VAu4 [C2/m], +3.6% shear strain between [010] and [100]
functional: HSE06 hybrid DFT
density of states within about 0.4 eV of the Fermi energy: 0.230 states/eV per atom
E(ε) − E(0): 4.494 meV per atom
shear stress τ: 2.295 GPa

ordered Ba₀.₂₅Sr₀.₂₅Ca₀.₅S₂ [P422, tetragonal]
functional: SCAN
remark: doubtful
electron effective mass: 0.61 mₑ

La₂PtLi [Pmc2₁, orthorhombic]
functional: GGA-PBEsol
formation enthalpy: -0.50 eV/atom

Y₂Pt₅Si₂ [P4/mmm, tetragonal]
functional: r2SCAN meta-GGA
Voigt–Reuss–Hill shear modulus: 60.07 GPa
Hill Young's modulus EH: 161.0 GPa
C11: 226.6 GPa
C12: 112.6 GPa
C13: 146.7 GPa
C33: 263.0 GPa

C₂F₃N [Cmc2₁, orthorhombic], 3 GPa
functional: N12-SX
theoretical smallest direct gap: 8.630 eV

NbP [I4₁md, tetragonal]
functional: r2SCAN meta-GGA
volume: 15.9 Å3/atom

Ga₅Al₂As₄P₃ [R3m, rhombohedral]
functional: PET-OMAD-S (machine-learned potential)
formation enthalpy: -0.38 eV/atom

N [P42/mnm]
functional: DFT-LDA
remark: doubtful
hole effective mass (harmonic mean over directions): 5.100 mₑ

Pt₆AgAuZn₄ [I4/mmm, tetragonal]
functional: GGA-PBEsol
density of states within about 0.4 eV of the Fermi energy: 0.319 states/eV per atom
Voigt–Reuss–Hill shear modulus: 60.97 GPa
Hill Young's modulus EH: 166.3 GPa
C11: 268.6 GPa
C12: 171.3 GPa
C13: 183.1 GPa

α-CF₄, 1 GPa
functional: r2SCAN+D3(BJ)
remark: doubtful: two programs disagree under rVV10
hole effective mass (harmonic mean over directions): 6.954 mₑ

Mg₂GeTe₄ [I4̄2m, tetragonal]
functional: WC
remark: doubtful: the differences between the cells may be largely numerical noise or rounding
C44: 12.01 GPa

Nb₃MnFe₂ [P4/mmm, tetragonal]
functional: PBEsol+SOC
density of states within about 0.2 eV of the Fermi energy: 0.729 states/eV per atom
largest single-site spin moment (m_max): 1.249 Bohr magnetons
maximum magnitude of the site-projected orbital moment: 0.032 Bohr magnetons

KFeO₃ [R3̄, rhombohedral]
functional: GGA-PBEsol
net magnetization: 0.00 μB per atom

CaScMn₂Ge₂ [P3̄m1, trigonal]
functional: r2SCAN meta-GGA
volumetric mass density: 4.805 g/cm³
mean nearest-neighbour (NN) spacing: 2.719 Å
unit-cell edge length a: 4.414 Å
lattice constant c: 6.967 Å
mean distance between the manganese site and the 3 closest atoms: 2.558 Å

Y₄N₂STe₂ [C2/m, monoclinic], [001] axis strained uniaxially by +1.6%
functional: GGA-PBEsol
E(ε) − E(0): 0.579 meV per atom
σ (uniaxial, tension positive): 0.584 GPa

Y₂ZnSnO₆ [C2/m, monoclinic]
functional: PET-OMat-S (machine-learned potential)
volume: 12.9 Å3/atom

CaMnPH [P6₃mc, hexagonal]
functional: GGA-PBEsol
remark: not the ground state
volumetric mass density: 3.320 g/cm³
mean nearest-neighbour (NN) spacing: 2.015 Å
unit-cell edge length a: 3.814 Å
lattice constant c: 10.09 Å
mean distance between the Mn site and its first-shell neighbors: 1.716 Å

RbYbSe₂ [R3̄m, rhombohedral]
functional: SevenNet-0 (machine-learned potential)
remark: doubtful: it relaxed to a cell whose proportions differ from the given one's by over 8%
formation enthalpy: -1.31 eV/atom

RbSbV₂O₆ [I4̄2m, tetragonal]
functional: rSCAN
theoretical VBM–CBM gap: 0.00 eV

B2 RhGa [Pm3̄m, cubic]
functional: r2SCAN+SOC
density of states within about 0.2 eV of the Fermi energy: 0.384 states/eV per atom

TiMo₅Ge₂ [P4̄m2, tetragonal], 12 GPa
functional: r2SCAN meta-GGA
density of states within about 0.2 eV of the Fermi energy: 0.421 states/eV per atom

RuAl5 [P4/mmm]
functional: PET-OMat-S (machine-learned potential)
volume: 15.6 Å3/atom

ordered Zr₀.₅Ti₀.₅O₂ [P2/c, monoclinic], (010) in-plane biaxial strain of -1%
functional: r2SCAN meta-GGA
longest center-to-vertex distance in the O coordination polyhedron: 1.943 Å
relative change in the (010) interplanar spacing: 1.158 %

WInOBr₄ [C2/m, monoclinic], (100) in-plane biaxial strain of -3%
functional: rev-vdW-DF2
longest center-to-vertex distance in the W coordination polyhedron: 1.847 Å
relative change in the (100) interplanar spacing: 2.106 %